Calculated properties

orthorhombic GaIn3PSb3 (Pmm2), +1.5% biaxial strain in the (001) plane by PBEsol => calculated energy band gap 0.00 eV
tetragonal lutetium orthotantalate (LuTaO4) (P-4m2) by PBE (remark: doubtful) => lattice parameter c 5.397 Å
β-Ge3N4 (P63/m), started as P63 by PBEsol => calculated energy band gap 1.68 eV
orthorhombic Fe2O5Sr3 (Immm), -0.5% biaxial strain in the (001) plane by HSEsol (remark: doubtful) => net spin moment 0.80 μB/atom